First-principles data

crystal & space group & system & method & remark & result \\
\hline
monoclinic HfO2 & P21/c & Se on O's site, on the O site with 4 Hf neighbours at a mean 2.20 Å, net spin 0 μB at charge +6 and 1 μB at charge +5, in a metastable form at charge +6 & hybrid DFT (HSE06) & it has rearranged away from the named sites; one charge is never the lowest (negative U); an unsure charge correction & transition level above valence band (+6/+5) 0.59 eV; transition level below conduction band (+6/+5) 5.13 eV \\
tetragonal Hf$_{0.5}$Zr$_{0.5}$O$_{2}$ in P42/nmc with Al at 6.25% of the cation sites, compensating O vacancies at 1.56% and non-compensating O vacancies at 3.12% of the O sites & - & zero stress, one Hf$_{15}$Zr$_{15}$Al$_{2}$O$_{61}$ special quasirandom structure (SQS) & hybrid DFT (HSE06) & not checked against measurements & shortest edge of the pseudocubic cell 5.040 Å; middle edge of the pseudocubic cell 5.046 Å; longest edge of the pseudocubic cell 5.174 Å \\
electron-induced heterolytic cleavage of gas-phase BS into the B cation and the S anion & - & - & CCSD(T)//ωB97X-D3(BJ) & not checked against measurements & thermochemical threshold energy at 0 K 11.84 eV \\
the reaction MoO2Cl2* + SiH3* → MoO2Cl* + SiH3Cl* on Mo(111) & - & - & optB88-vdW//rev-vdW-DF2 & the same calculation in rev-vdW-DF2 missed its lab check; only an estimate, as no saddle converged & activation barrier from the separately adsorbed reactants 2.46 eV \\
W(NtBu)2(NMe2)2 adsorbed on amorphous SiO2 with 4.1 OH per nm² & - & coverage 0.34 per nm², intact & r2SCAN+rVV10 & one small patch, and a learned potential made the glass; the surface is metastable, as it has a lower form & deformation energy of the surface 0.17 eV; deformation energy of the adsorbate 0.19 eV; interaction energy of the deformed adsorbate and surface -1.66 eV; nonlocal dispersion term of the adsorption energy -0.59 eV \\
amorphous In-Ga-Zn-O (In:Ga:Zn = 5:1:3) & - & In atom (bonded to 6 O; 3.89 Å from the defect) at an O vacancy (charge +2; the missing O was bonded to 1 In, 1 Ga and 2 Zn; nearest metals Zn at 2.0 Å, Zn at 2.3 Å, In at 2.6 Å, Ga at 2.9 Å and Ga at 3.2 Å) & HSE06 on r2SCAN geometries & such values missed their lab check, which had only other elements; a learned potential made the glass; includes a lasting rearrangement of the glass & quadrupole coupling C_Q of ¹¹⁵In -150 MHz \\
HfZrO4 & P-1 & B on Zr's site, an ordered alloy & hybrid DFT (HSE06) & the host's gap may be too narrow; not checked against measurements & transition level above valence band (+3/-1) 1.01 eV; transition level below conduction band (+3/-1) 4.44 eV \\
reaction Al(acac)* → Al* + acac* on Al-terminated θ-CuAl2(001) & - & acac: acetylacetonate & RPBE//rev-vdW-DF2 & the surface itself rearranges; DFT didn't follow the whole path & activation barrier from the adsorbed reactant 0.63 eV \\
unimolecular decomposition RhF(OH)⁻ → F⁻ + Rh(OH) in vacuum & - & - & ωB97M-V//ωB97X-D3(BJ) & not checked against measurements & dissociation energy at 0 K 3.18 eV \\
CH$_{4}$ adspecies on the Si-terminated (011) surface of PtSi (cell axes b < a < c) & - & - & RPBE//rev-vdW-DF2 & the same calculation in rev-vdW-DF2 missed its lab check & adsorption energy (negative if bound) 0.07 eV \\
Ti_Al in an amorphous-Al$_{2}$O$_{3}$ stack between Mo(110) electrodes carrying 6.2×10¹⁴ additional O per cm² & - & 2.3 Å from the electrode's outer plane at interface 1, at a site bonded to 5 O, 8.9×10¹³ per cm² & LAK & one site in one model; includes another atom's leaving its site; includes a wider rearrangement of the stack; not checked against measurements & formation energy at the electrode's Fermi level (against hcp Ti and fcc Al) -0.27 eV \\
isolated Co adatom on the single-layer Ru0.75Co0.25/Ru(0001) surface alloy & - & - & RPBE & not checked against measurements; the added element's arrangement is assumed & hopping diffusion barrier in the easiest direction 0.312 eV \\
LaNi2Al3 & Cmcm & r2SCAN structure, axes c < b < a & r2SCAN + SOC & - & ballistic conductance per area (across the (111) plane) 0.358 ×10¹⁵ S/m² \\
gaseous CF2CBr & - & - & ωB97M-V//ωB97X-D3(BJ) & not checked against measurements & adiabatic electron affinity 2.60 eV \\
bare ruthenium(0001) versus amorphous SiO$_{2}$, OH coverage 4.1 nm⁻² & - & initial uptake of bis(diethylamino)silane with no inhibitor, partial pressure of the precursor: 10 Pa & transition-state theory on r2SCAN+rVV10 (no better than guessing on published processes) & this method missed its lab check on sticking probabilities; first steps on ideal surfaces, not a film's selectivity; one patch of a glass that a learned potential made; the reference surface relaxed to a lower form; the slab has a lower form; this approach missed its lab check on selectivity; uptake on Ru(0001) may be too high & log10 of the uptake rate on Ru(0001) over that on SiO2 (150 °C) 0.3; log10 of the uptake rate on Ru(0001) over that on SiO2 (250 °C) 1.5; log10 of the uptake rate on Ru(0001) over that on SiO2 (350 °C) 2.6 \\
gaseous GeF3(NH2) & - & name: aminotrifluorogermane & ωB97X-D3(BJ) & - & Ge-F distance (center to ligand) 1.709 Å; Ge-N distance 1.785 Å; smallest F-Ge-F angle 105 degrees; largest F-Ge-F angle 109 degrees; smallest F-Ge-N angle 110 degrees; largest F-Ge-N angle 117 degrees \\
gaseous TeO2F⁺ & - & singlet, rearranged, cation of: fluorodioxotellurium & ωB97X-D3(BJ) & - & shortest Te-O distance 1.889 Å; Te-F distance 1.822 Å \\
amorphous In-Ga-Zn oxide (In:Ga:Zn = 3:1:1) & - & In atom (neighbours O at 2.08, 2.14, 2.21, 2.23, 2.26 and 2.35 Å; nearest metal Zn at 3.11 Å; 5.01 Å from the defect) at an O vacancy holding one H (charge 0; as H on metal; the missing O was bonded to 4 In; nearest metals In at 2.1 Å, In at 2.1 Å, In at 2.6 Å, In at 2.6 Å and In at 2.9 Å) & HSE06 on r2SCAN geometries & a learned potential made the glass; it may ionize in a larger cell; this form is never the stable one in HSE06 & net s spin on the atom (in its PAW sphere) 0.005 electrons; net p spin on the atom (in its PAW sphere) 0.002 electrons; net d spin on the atom (in its PAW sphere) 0.000 electrons \\
the gas-phase dissociative ionization e⁻ + GaCl(NH2)2 → GaCl(NH2)⁺ + NH2 + 2 e⁻ & - & - & ωB97M-V//ωB97X-D3(BJ) & not checked against measurements & thermochemical threshold energy at 0 K 11.18 eV \\
gas-phase reaction GaMeF2 → GaMeF + F & - & - & CCSD(T)//PBE0-D3(BJ) & not checked against measurements & bond dissociation enthalpy at 298 K 539.4 kJ/mol \\
indium zinc oxide (amorphous, 1 In per 3 Zn) & - & Zn atom (bonded to 4 O; 3.43 Å from the defect) at an O vacancy holding one H (charge -1; as H on metal; the missing O was bonded to 4 Zn; nearest metals Zn at 1.3 Å, Zn at 1.7 Å, Zn at 1.7 Å, Zn at 2.8 Å and In at 3.3 Å) & LAK on r2SCAN geometries & such values missed their lab check; a learned potential made the glass; it may ionize in a larger cell; metals trap two of the electrons, and in HSE06 such forms are almost never as stable as charge +1; includes a lasting rearrangement of the glass & quadrupole coupling C_Q of ⁶⁷Zn 27.3 MHz \\
the gas-phase dissociative electron attachment e⁻ + GeH3(tBu) → GeH3⁻ + tBu & - & - & B2GP-PLYP-D3(BJ)//ωB97X-D3(BJ) & not checked against measurements & thermochemical threshold energy at 0 K 1.46 eV \\
one molybdenum atom on an unsupported 1H-phase MoS$_{2}$ monolayer with one sulfur vacancy on the upper side & - & - & rev-vdW-DF2 on r2SCAN+rVV10 geometries & not checked against measurements; from below, a trap on the path costs more to leave; assumes that the spin changes freely & barrier to pass through the sheet from where it lands (from above) 3.34 eV; barrier to pass through the sheet from where it lands (from below) 1.02 eV \\
gaseous SnMe3(OSiH3)⁻ & - & doublet, anion of: trimethyl(siloxo)tin & ωB97X-D3(BJ) & the ion is at best metastable & largest C-Sn-O angle 166 degrees \\
amorphous-phase InGaZnO$_{4}$ & - & reaction Ga-O + HF → Ga-F + H-O of one molecule with one Ga-O bond, at one 2 Å bond picked for a low transition state, with the attacked Ga bonded to 5 O, and the leaving O to 2 Ga and 2 In at angles of 93°, 100° and 121° to the bond, in the product & r2SCAN+rVV10 & a learned potential made the glass; other bonds change too; the molecule splits at another bond first; the attacked bond doesn't fully break & Bader charge of the attacked Ga 1.98 e; Bader charge of the leaving O -1.32 e; Bader charge of the molecule's F -0.79 e; Bader charge of the transferred H 0.65 e \\
Mg(OH)⁻ formation by gas-phase elimination of atomic F from MgF(OH)⁻ & - & - & ωB97M-V//ωB97X-D3(BJ) & not checked against measurements & dissociation energy at 0 K 5.27 eV \\
gas-phase dissociative ionization e⁻ + TaCl4(OEt) → TaCl4⁺ + OEt + 2 e⁻ & - & - & PBE0-D3(BJ)//ωB97X-D3(BJ) & not checked against measurements; a structure keeps a stray imaginary mode & thermochemical threshold energy at 0 K 11.07 eV \\
Ge–Ge bond cleavage by water in the Ge cluster model GeF$_{3}$-GeH$_{3}$ in the aqueous phase & - & extra explicit H2O: 3, medium: pure water, mechanism: associative & ωB97M-V/C-PCM//B3LYP-D4 & this method missed its lab check; in ωB97M-V/SMD it lies below a neighboring minimum, so is no barrier from that side & Gibbs energy of the second transition state relative to the separated reactants (Ge-O forms, 25 °C) 16.8 kJ/mol \\
InF$_{3}$ surface with (01$\bar{1}$2) orientation & - & ligand transfer F* + SiCl2(CH3)2 → Cl* + SiFCl(CH3)2, which hands Cl to a top In atom (originally bonded to 6 F), 1.17 nm² surface cell & r2SCAN+rVV10 & this method missed its lab check on barriers & activation barrier (from the adsorbed state) 0.24 eV; transition-state energy (relative to the separated reactants) -0.28 eV; reverse barrier (from the adsorbed products) 0.95 eV; overall barrier (largest rise from any state to a later one, desorption included) 0.44 eV \\
*WO(OH) + *H → *WO + *H$_{2}$O on W(110) & - & - & rev-vdW-DF2 & this method missed its lab check; the saddle is only one stage's, and another may be higher; DFT didn't follow the whole path & activation barrier from the separately adsorbed reactants 2.44 eV \\
pair of neutral Br and Ag atoms in vacuum & - & state: lowest found, energy reference: free atoms & scalar-relativistic Hartree-Fock & not checked against measurements & interaction energy (0.3 Å apart) 9978.2 eV; interaction energy (0.35 Å apart) 6729.0 eV; interaction energy (0.4 Å apart) 4773.4 eV; interaction energy (0.45 Å apart) 3374.0 eV; interaction energy (0.5 Å apart) 2411.0 eV; interaction energy (0.6 Å apart) 1338.4 eV \\
CaAl$_{2}$Ge$_{2}$ & #164 & r2SCAN-optimized geometry & r2SCAN + Boltzmann transport with a constant mean free path & this method missed its lab check; its Fermi surface is small, so slight doping could change this greatly; the mean Hall coefficient's sign depends on the scattering that is assumed; the bands' parts of the mean Hall coefficient nearly cancel, so unequal scattering could change even its sign; so anisotropic that a polycrystal's value can lie far from the mean & ordinary weak-field Hall coefficient at 295 K (negative if electron-like) (field along a) -43.3 ×10⁻¹⁰ m³/C; ordinary weak-field Hall coefficient at 295 K (negative if electron-like) (field along c) -56.2 ×10⁻¹⁰ m³/C; ordinary weak-field Hall coefficient at 295 K (negative if electron-like) (averaged over directions) -47.6 ×10⁻¹⁰ m³/C \\